monoclinic Ca2ZrSnP4 (space group P2/m, #10) | r²SCAN | density 3.898 g/cm³ | mean distance to the nearest neighbour 2.728 Å | lattice constant a 6.899 Å | lattice constant b 3.859 Å | lattice constant c 7.028 Å | β of the conventional cell 109.5 °
monoclinic Cu2Ni4Pd (space group Cm, #8) | r²SCAN | density 9.675 g/cm³ | mean distance to the nearest neighbour 2.466 Å | lattice constant a 8.040 Å | lattice constant b 3.590 Å | lattice constant c 5.622 Å | β of the conventional cell 97.90 °
tetragonal ZrTi3PdAu (space group I4/mmm, #139) | r²SCAN | density 8.488 g/cm³ | mean distance to the nearest neighbour 2.821 Å | lattice constant a 4.446 Å | lattice constant c 21.31 Å | mean distance from Zr to its 13 nearest neighbours 2.994 Å | mean distance from Ti to its 13 nearest neighbours 2.993 Å
monoclinic Nb2TeSeS2 (space group Pm, #6) | rVV10 | density 5.617 g/cm³ | mean distance to the nearest neighbour 2.597 Å | lattice constant a 6.054 Å | lattice constant b 3.429 Å | lattice constant c 13.18 Å | β of the conventional cell 99.32 °
monoclinic Ba2Mg4Te5S (space group C2, #5) | HSE | density 4.595 g/cm³ | mean distance to the nearest neighbour 2.833 Å | lattice constant a 7.326 Å | lattice constant b 14.58 Å | lattice constant c 7.314 Å | β of the conventional cell 105.4 °
LiCuZnHfS4 (space group P222) | GGA-PBEsol | density 4.612 g/cm³ | mean distance to the nearest neighbour 2.322 Å | lattice constant a 5.358 Å | lattice constant b 5.404 Å | lattice constant c 5.503 Å | mean distance from Cu to its 4 nearest neighbours 2.295 Å
Al5AsTe3Se (space group Imm2) | GGA-PBEsol | density 5.066 g/cm³ | mean distance to the nearest neighbour 2.713 Å | lattice constant a 3.936 Å | lattice constant b 5.582 Å | lattice constant c 20.04 Å | mean distance from Se to its 6 nearest neighbours 2.786 Å
orthorhombic HfZrTi6Ge4 (space group Amm2, #38) | r²SCAN | density 6.865 g/cm³ | mean distance to the nearest neighbour 2.690 Å | lattice constant a 5.294 Å | lattice constant b 5.292 Å | lattice constant c 14.63 Å | mean distance from Zr to its 5 nearest neighbours 2.729 Å
orthorhombic Zr2TiNi4Si4 (space group Imm2, #44) | r²SCAN | density 6.370 g/cm³ | mean distance to the nearest neighbour 2.410 Å | lattice constant a 3.790 Å | lattice constant b 6.367 Å | lattice constant c 12.48 Å | mean distance from Ti to its 6 nearest neighbours 2.716 Å
orthorhombic K2GeI4 (space group Fmmm, #69) | HSE | density 3.559 g/cm³ | mean distance to the nearest neighbour 3.109 Å | mean distance from K to its 9 nearest neighbours 3.946 Å
NaAgBi2W4O16 (space group Cm) | HSE | density 7.810 g/cm³ | mean distance to the nearest neighbour 1.912 Å | lattice constant a 10.26 Å | lattice constant b 11.16 Å | lattice constant c 7.277 Å | β of the conventional cell 128.1 °
monoclinic Ti2VS4Te2 (space group C2/m, #12) | r2SCAN+D3(BJ) | density 4.540 g/cm³ | mean distance to the nearest neighbour 2.434 Å | lattice constant a 19.03 Å | lattice constant b 3.481 Å | lattice constant c 5.864 Å | β of the conventional cell 93.56 °
Sr5Sb4O15 (space group P-3m1) | HSE | density 6.052 g/cm³ | mean distance to the nearest neighbour 2.057 Å | lattice constant a 5.657 Å | lattice constant c 11.54 Å | mean distance from Sb to its 3 nearest neighbours 1.918 Å
Cu4In4Se7S (space group Imm2) | r²SCAN | density 5.582 g/cm³ | mean distance to the nearest neighbour 2.431 Å | lattice constant a 8.192 Å | lattice constant b 8.203 Å | lattice constant c 11.49 Å | mean distance from S to its 4 nearest neighbours 2.410 Å
orthorhombic TaTi3Co12 (space group Immm, #71) | GGA-PBEsol | density 9.368 g/cm³ | mean distance to the nearest neighbour 2.501 Å | lattice constant a 5.036 Å | lattice constant b 7.212 Å | lattice constant c 10.07 Å | mean distance from Ti to its 12 nearest neighbours 2.523 Å
monoclinic La2Co7PtSi2 (space group C2/m, #12) | GGA-PBEsol | density 9.217 g/cm³ | mean distance to the nearest neighbour 2.440 Å | lattice constant a 9.438 Å | lattice constant b 7.931 Å | lattice constant c 5.208 Å | β of the conventional cell 119.5 °
CaMgTi2O6 (space group Pmn21) | HSE | density 4.065 g/cm³ | mean distance to the nearest neighbour 1.979 Å | lattice constant a 7.474 Å | lattice constant b 5.380 Å | lattice constant c 5.204 Å | mean distance from Ca to its 8 nearest neighbours 2.460 Å
Sc4Mo4B3C3 (space group P-1) | r²SCAN | density 5.526 g/cm³ | mean distance to the nearest neighbour 2.154 Å | lattice constant a 5.753 Å | lattice constant b 6.400 Å | lattice constant c 6.402 Å | mean distance from C to its 2 nearest neighbours 2.058 Å
monoclinic In2Al4AsPSb4 (space group Cm, #8) | HSE | density 4.529 g/cm³ | mean distance to the nearest neighbour 2.605 Å | lattice constant a 22.53 Å | lattice constant b 4.306 Å | lattice constant c 7.451 Å | β of the conventional cell 109.3 °
Y4SbP2Bi (space group P4/mmm) | r²SCAN | density 5.765 g/cm³ | mean distance to the nearest neighbour 2.997 Å | lattice constant a 5.993 Å | lattice constant c 6.001 Å | mean distance from Sb to its 6 nearest neighbours 2.998 Å | mean distance from P to its 6 nearest neighbours 2.998 Å
monoclinic AgAu7CuSn2 (space group Cm, #8) | r²SCAN | density 14.40 g/cm³ | mean distance to the nearest neighbour 2.734 Å | lattice constant a 14.63 Å | lattice constant b 4.379 Å | lattice constant c 6.434 Å | β of the conventional cell 90.63 °
InGaAl2Se6 (space group Cm) | r2SCAN+D3(BJ) | density 4.851 g/cm³ | mean distance to the nearest neighbour 2.426 Å | lattice constant a 19.98 Å | lattice constant b 3.859 Å | lattice constant c 6.326 Å | β of the conventional cell 91.03 °
monoclinic Ba2CP2Br2 (space group C2/m, #12) | r²SCAN | density 3.603 g/cm³ | mean distance to the nearest neighbour 2.520 Å | lattice constant a 9.343 Å | lattice constant b 5.585 Å | lattice constant c 9.259 Å | β of the conventional cell 104.0 °
hexagonal Ba2Ag3HgGa6 (space group P-6m2, #187) | GGA-PBEsol | density 7.901 g/cm³ | mean distance to the nearest neighbour 2.845 Å | lattice constant a 5.755 Å | lattice constant c 8.917 Å | mean distance from Ag to its 6 nearest neighbours 2.763 Å | mean distance from Hg to its 6 nearest neighbours 2.833 Å